First-principles data

When antifluorite rubidium selenide is calculated with the RPA on a second structure type (on r2SCAN's orbitals), the ΔE_RPA (rutile − this phase) is 126 meV atom⁻¹ and the absolute RPA energy difference from the rutile structure is 126 meV atom⁻¹.